First-principles data

Compound & Symmetry & Case & Functional & Result \\
\hline
Ca2N2F & #15 & +2% biaxial strain in the (001) plane, other dimensions held & r2SCAN meta-GGA & mean distance to the nearest neighbour 1.930 Å; shortest distance from N to its first shell of neighbours 1.330 Å; longest distance from N to its first shell of neighbours 1.330 Å \\
Al3PSb2 & #156 & on the lattice of Ga3PSb2 & r2SCAN meta-GGA & mean distance to the nearest neighbour 2.507 Å; mean distance from the Al site to its 4 nearest neighbours 2.565 Å \\
Mo2NiGa & #216 & on the lattice of Fe2NiGa & r2SCAN meta-GGA & mean distance to the nearest neighbour 2.478 Å; mean distance from the Mo site to its 8 nearest neighbours 2.478 Å \\
La3Ga2 & #139 & +3% biaxial strain in the (001) plane, other dimensions held & r2SCAN meta-GGA & mean distance to the nearest neighbour 3.265 Å; shortest distance from La to its first shell of neighbours 3.235 Å; longest distance from La to its first shell of neighbours 4.163 Å \\